{"formula": "rock-salt PbSe", "sg": "Fm-3m", "measured": "longitudinal speed of sound = 3220 m/s (NaCl type), transverse speed of sound = 1750 m/s (300 K, ultrasonic pulse-echo), Debye temperature = 141 K (rock-salt)", "xc": "HSE06 hybrid DFT", "longitudinal speed of sound in a polycrystal [km/s]": 3.353, "transverse speed of sound in a polycrystal [km/s]": 1.926, "elastic Debye temperature [K]": 206.4}
{"formula": "Nb3W6Ta2Mo", "sg": "Immm", "xc": "DFT (PBEsol)", "longitudinal speed of sound in a polycrystal [km/s]": 5.083, "transverse speed of sound in a polycrystal [km/s]": 2.584, "elastic Debye temperature [K]": 340.1}